an antiparallel bilayer of Bi2Se3 on InSe midway between AbbA BaCbA and AbbA CbAcB stacking, sites lettered from the bottom, anions in capitals, strained to a common lattice by HSE06-D3(BJ) on r²SCAN+rVV10 geometries (remark: not checked against measurements; sensitive to the layer spacing, which this method didn't relax) → energy relative to AbbA BaCbA stacking 20.71 meV per unit cell